HfO2 in Pca21, interstitial O, charge +1, spin 1/2, about C1 symmetry, nucleus: Hf with 8 O at 2.04 to 2.30 Å, 2.19 Å from the atom with the most spin; r2SCAN on HSE06 geometries (remark: this charge is never the stable one; the electron may be partly the host's own; the isotropic part lacks core polarization); Hf-177 isotropic HFCC: -9.41 MHz; axial hyperfine constant b of hafnium-177 with A∥ = a + 2b: -0.36 MHz